crystal	space group	method	mean atomic volume [Å3/atom]
tetragonal SrScAs	P4/nmm, tetragonal	LDA	26